Simulation summary

At the transition-state theory on HSE06-D3(BJ)//r²SCAN+rVV10 level, dichlorobis(cyclopentadienyl)hafnium adsorbed on Cu2O(100) with 5.6×10¹⁴ cm⁻² bridging OH (copper native oxide model) (1.43 nm² surface unit cell, gas-phase pressure of 10 Pa) (remark: not checked against measurements) shows a log10 of the equilibrium fractional coverage by the intact molecule at 250 °C, ignoring reactions of -1.5.

At the optB88-vdW//rev-vdW-DF2 level, CH3CH2CH adsorbed on Ru/Si-terminated CsCl-type RuSi(110) (remark: the same calculation in rev-vdW-DF2 missed its lab check) shows a reaction energy of formation from gaseous CH4 and gaseous H2 of 2.39 eV.

At the r2SCAN level, Al substituting for Ni at the metastable form of the coincidence interface of NiAl(110) with N-terminated wurtzite AlN(000-1) (ground-state site, one antisite per 0.93 nm² of interface, 8:11 surface-cell match, rotation angle 12.4°, AlN under 3.7% and -2.7% in-plane strain) (remark: an idealized interface, with no sites tried inside the AlN; the clean interface may be only metastable) shows a minimum Al-N separation at the Al antisite of 1.92 Å, a minimum Al-Ni separation at the Al antisite of 2.38 Å, a Bader charge on the Al antisite atom of 1.86 e and a volume of the Voronoi polyhedron around the Al antisite atom of 14.7 Å3.

According to ωB97M-V, the gas-phase reaction Si2H6 → SiH4 + SiH2 has a ν_imag of the transition state (magnitude) of 321 1/cm, a Si-H bond length in the transition state (breaking bond) of 1.654 Å, a Si···Si distance in the TS, breaking bond of 2.414 Å and a Si-H bond length in the transition state (forming bond) of 1.708 Å.

According to r²SCAN+rVV10, interfacial Co in the Cu(111)/two-layer graphene coincidence supercell (substituting on the most open Cu site, one solute atom per 0.66 nm², matched at 12:13 surface cells, rotated by 16.1°, graphene strained by -1.5% and -1.5%) (remark: not checked against measurements; an idealized interface, with no sites tried inside the graphene) has a segregation energy relative to a substitutional site in bulk Cu (negative = favorable segregation) of 0.18 eV.

According to r²SCAN+rVV10 with HSE06 band edges, the Si_{Sn} defect in α-tin monoxide (remark: a further charge may be stable; this method missed its lab check) has a most positive stable charge state of 1 e and a minimum stable charge state of 0.00 e.

According to r²SCAN+rVV10, 1T-HfS2 (monolayer, free-standing), defect: O adatom (remark: the same atoms are lower as another defect; one charge is never the lowest in HSE06 (negative U); such values missed their lab check) has a trap level Et − Ev (2+/+) of -0.28 eV, a trap depth Ec − Et (2+/+) of 1.90 eV and a (+2/+1) charge transition level relative to the vacuum level of -6.99 eV.

At the rev-vdW-DF2 level, the C–H activation step C5H6(a) → C5H5(a) + H(a) on ruthenium (10-15) (remark: not checked against measurements) shows a reaction energy for separately adsorbed reactants and products of -0.51 eV.

At the ωB97M-V//ωB97X-D3(BJ) level, the gas-phase dissociation C2F5CH=CH2⁺ → CH2CHCF2CF2 + F⁺ (parent molecule: 3,3,4,4,4-pentafluoro-1-butene) (remark: not checked against measurements) shows an energy of dissociation at 0 K of 12.01 eV.

According to r2SCAN, a Zn atom (bonded to 4 O; 3.14 Å from the defect) at an O vacancy holding one H (charge -1; as H on metal; the missing O was bonded to 2 Ga and 2 Zn; nearest metals Ga at 1.5 Å, Ga at 1.6 Å, Zn at 1.9 Å, Zn at 2.4 Å and Zn at 2.9 Å) in amorphous gallium-zinc oxide (1:1 Ga:Zn) (remark: not checked against measurements; a learned potential made the glass; metals trap two of the electrons, and in HSE06 such forms are almost never as stable as charge +1; without the cell's charged background, about 0.2 eV higher per unit of positive charge; with the core hole its sign may differ) has an initial-state Zn 1s binding energy relative to the average for zinc in the defect-free film of 0.16 eV and a change in the atom's initial-state Zn 1s binding energy on introducing the defect of 0.00 eV.

At the transition-state theory on HSE06-D3(BJ)//r²SCAN+rVV10 level, the reaction [C2H3O2]* + Mo(NMe2)4 → NMe2* + [C2H3O2]Mo(NMe2)3 (Mo(NMe2)4 = tetrakis(dimethylamido)molybdenum) at a full inhibitor layer of acetic acid (bound by AcOH + OH* → C2H3O2* + H2O; 3.4 per nm²) on a-SiO2 with a surface OH coverage of 4.1 per nm² (1.45 nm² surface unit cell, gas-phase pressure of 10 Pa) (remark: not checked against measurements; an unconfirmed saddle; one patch of a glass that a learned potential made; the slab has a lower form; with estimated vibrations) shows a lg(r_net / s⁻¹) per site, competing pathways excluded, T = 150 °C of -6.9, a lg(r_net / s⁻¹) per site, competing pathways excluded, T = 250 °C of -6.6 and a lg(r_net / s⁻¹) per site, competing pathways excluded, T = 350 °C of -6.3.

According to ωB97M-V/SMD//B3LYP-D4 with no outer waters, [Au(C6H5N3)(H2O)]⁺(aq) (linear, singlet, ligand bound by 1 ring N, protonated at ring N; ligand, in any protonation state: benzotriazole) has an Au–ligand Wiberg bond order (ring N donor) of 0.45 and a Wiberg index of the gold–water bond of 0.28.

According to LC-ωPBE + transition-state theory with a kT/h prefactor, three-coordinated Si defect (2 × Si, 1 × O neighbors) near the interface of Si(001) with Al2O3 (0.6 Å into the Si from interface 2, the lower (001) face of Si against Al2O3, total charge 0, reaction: Si• + H2O → Si-OH + H) (remark: one path at one site in one model; the molecule starts bonded to another atom; a route with other bond changes is lower; the released atom ends up bonded, not free; an end point may not be fully relaxed; not checked against measurements) has a log10 of the forward rate constant (s⁻¹) from the ZPE-corrected barrier at 125 °C of -7.5 and a log10 of the forward rate constant (s⁻¹) from the ZPE-corrected barrier at 400 °C of 1.1.

At the PBEsol level, Hf3Sb (I-4) (DFT-r2SCAN optimised crystal structure) shows a ρ₀λ product along a (constant mean free path approximation) of 53.3 ×10⁻¹⁶ Ω m², a ρ₀λ product along c (constant mean free path approximation) of 33.4 ×10⁻¹⁶ Ω m² and a ρλ (constant λ, from direction-averaged σ) of 44.5 ×10⁻¹⁶ Ω m².

According to PBE0-D3(BJ) on r²SCAN+rVV10 geometries, one Cl2 molecule in phosphosilicate glass with one P to eight Si (modelled as Si32P4O74) (at one cell's bottleneck, centred 2.1 Å from the nearest atom of the undisturbed glass, closest contact Cl to O 2.73 Å) (remark: not checked against measurements; the glass is a bond-switching model; what the saddle joins is unconfirmed; the top is approximate, as no saddle converged) has an activation energy for permeation, from the gas phase to the top of the easiest path through the glass of 1.14 eV and an activation energy for diffusion, from the most stable site to the top of the easiest path through the glass of 1.58 eV.

At the ωB97M-V/C-PCM//B3LYP-D4 level, aqueous Si-O scission with H3PO4 as the etching species (Si(OH)3-OSi(OH)3 cluster for SiO2) (associative pathway, 3 additional explicit waters, etchant concentration 1 mol/L) (remark: this method missed its lab check) shows a complexation free energy at 25 °C (reactant complex minus separated reactants) of 16.3 kJ mol⁻¹, a G(first intermediate, adduct) − G(separated reactants) at 25 °C of 59.2 kJ mol⁻¹, a Gibbs energy ΔG of the 2nd intermediate (addition complex) relative to the infinitely separated reactants at 25 °C of 69.2 kJ mol⁻¹ and a ΔGPC relative to isolated reactants (T = 25 °C) of 16.8 kJ mol⁻¹.

According to r²SCAN ΔSCF, a Zn atom (neighbours O at 1.90, 1.96, 2.00, 2.14 and 2.46 Å; nearest metal In at 2.90 Å) in amorphous In-Ga-Zn oxide (In:Ga:Zn = 10:1:1) (defect-free, quenched sample 1) (remark: not checked against measurements; a learned potential made the glass) has an EB(Zn 2p) − ⟨EB(Zn 2p, defect-free film)⟩ of -0.20 eV.

According to HSE06 + Boltzmann transport with a constant mean free path, Au2Sc (I4/mmm) (DFT-r2SCAN optimised crystal structure) (remark: the same calculation in r2SCAN missed its lab check; the mean Hall coefficient's sign depends on the scattering that is assumed) has an ordinary Hall coefficient R0 at 295 K in a weak field parallel to a (negative for electron-like carriers) of -1.18 ×10⁻¹⁰ m³/C, a RH (ordinary, B → 0, B ∥ c, T = 295 K, negative if electron-like) of 3.34 ×10⁻¹⁰ m³/C and an ordinary ⟨RH⟩ (295 K, B → 0, orientation average) of 0.329 ×10⁻¹⁰ m³/C.

According to r²SCAN+rVV10, the (111) surface of polar orthorhombic (Pca21) Hf0.5Zr0.5O2 (polar axis c, with water at a chemical potential of -1.0 eV from a free molecule's energy at 0 K, lowest termination found, mean of both sides, with H⁺ taken off on the polarization's positive face and H⁺ added on its negative one) (remark: this method missed its lab check) has a surface energy of 1.11 J/m².

According to harmonic transition-state theory on rev-vdW-DF2, *Ti(N(CH3)2)2Cl2 + *AlI3 → *Ti(N(CH3)2)2Cl + *AlClI3 on Al3Ti(110) (Al-terminated) (remark: this method missed its lab check on barriers; a bond is so stretched that an adsorbate may be little more than its pieces; the program warned about an electronic state; only an estimate, as no saddle converged; further bonds break past the saddle) has a base-10 logarithm of the per-site reverse rate constant in s⁻¹ at 300 °C and unit coverages of 6.4.

According to scalar-relativistic MP2, the Al–Tc pair (neutral atoms, isolated) (lowest electronic state found, relative to the separated-atom limit) (remark: not checked against measurements) has an interatomic potential at 2.2 Å of -0.841 eV.

At the r²SCAN+rVV10 level, the etch step *CoBr + *Br → CoBr2(g) (the Co is an adatom, and takes Br from the terrace) on Co(0001) with 1.2 Br per nm² on its terrace (0.84 nm² cell) (remark: the saddle may be that of another motion) shows a ZPE correction to the activation energy of -0.02 eV.

According to detailed balance with unit sticking on rev-vdW-DF2, Rh(111) with adsorbed CH2CHOH (remark: this method missed its lab check on binding energies) has a log10 k_des(200 °C) in s⁻¹ of 4.0, a log10 k_des(300 °C) in s⁻¹ of 6.4 and a log10 k_des(400 °C) in s⁻¹ of 8.0.

According to RPBE on rescaled rev-vdW-DF2 geometries, inward diffusion of N at the W(110) surface (1.8 N atoms/nm², from its most stable site up to 2.15 Å deep to that 2.15 to 4.3 Å deep) has an overall energy barrier without zero-point correction of 1.64 eV.

According to r2SCAN, vacancy-compensated Y-doped Pca2₁ Hf0.5Zr0.5O2, Y on 6.25% of cation sites and vacancies on 1.56% of O sites (stress-free, Hf15Zr15Y2O63 SQS supercell, one configuration) (remark: not checked against measurements) has a polycrystalline bulk modulus in the Hill approximation of 207 GPa and a shear modulus G (VRH) of 103 GPa.

According to ωB97M-V//ωB97X-D3(BJ), gaseous TaF4(CO) (name: carbonyltetrafluorotantalum) (remark: not checked against measurements) has an adiabatic IE of 7.27 eV.

According to B2GP-PLYP-D3(BJ)//ωB97X-D3(BJ), the gas-phase dissociative ionization e⁻ + B(O)Me → BO⁺ + CH3 + 2 e⁻ (remark: not checked against measurements) has a thermochemical onset at 0 K of 17.89 eV.

According to r2SCAN, a Ga atom (neighbours O at 1.86, 1.90 and 1.90 Å; H at 1.54 Å; nearest metal Ga at 3.16 Å; 1.54 Å from the defect) at an O vacancy holding one H (charge -1; as H on metal; the missing O was bonded to 1 In and 2 Ga; nearest metals Ga at 1.5 Å, Zn at 1.6 Å, Zn at 2.3 Å, Ga at 2.5 Å and Ga at 3.0 Å) in InGaZnO4 in the amorphous phase (remark: such values missed their lab check; a learned potential made the glass; metals trap two of the electrons, and in HSE06 such forms are almost never as stable as charge +1) has a C_Q (e²qQ/h) of ⁷¹Ga of -27.2 MHz and a ηQ of 0.35.

At the PBEsol on rescaled r²SCAN geometries level, Cl at a vacancy trap on the Ta sublattice of ditantalum nitride (P-31m) (Cl coordinated by 5 Ta and 4 N) (remark: not checked against measurements; the lowest interstitial has a host atom off its site, which may take a high barrier to reach) shows a vacancy trapping energy of interstitial chlorine neglecting zero-point energy (positive when trapping is favorable) of 4.53 eV and an energy released when the vacancy captures an interstitial Cl atom (positive if exothermic, with r²SCAN zero-point correction) of 4.55 eV.

According to r2SCAN, Si occupying Ru sites at the coincidence-lattice interface of RuAl(110) against N-terminated TiN(111) (most stable solute position, Γ = 1/1.64 atoms/nm², 13:21 interface supercell, twisted by 11.3°, TiN lattice strained 1.7% and -1.2%) (remark: an idealized interface, with no sites tried inside the TiN) has a closest Si-N separation at the solute atom of 1.79 Å, a Bader charge of the silicon solute of 0.26 e, a Hirshfeld magnetic moment of the Si solute of 0.00 μB and a volume of the Voronoi polyhedron around the Si solute of 12.3 Å3.

According to LAK, In4PdSr (Cmcm) (r2SCAN-optimized geometry with lattice parameters a < c < b) has a Sharvin conductance per unit area through the (111) plane of 0.495 ×10¹⁵ S/m².

According to PBEsol ΔSCF on r²SCAN+rVV10 geometries, a C atom (bonded to H and 2 C, and to Si of the surface) of intact adsorbed MgCp2 on bare (010) surface of NiSi (space group Pnma, b < a and b < c) (at a coverage of 0.89/nm²) (remark: its lab check passed, but had no case like this; the thin slab distorts; the surface is metastable, as it has a lower form; partly dissociated, with a bond stretched by over 18%; at best metastable, as a reacted form is lower) has a C 1s BE (vs. EF, one-point calibration to experiment) of 284.45 eV.